| Compound | Symmetry | Case | Functional | Surface energy per unit area [J/m2] |
|---|---|---|---|---|
| palmierite-type Ba3Nb2O8 | R-3m | (0001) surface | r²SCAN | 0.71 |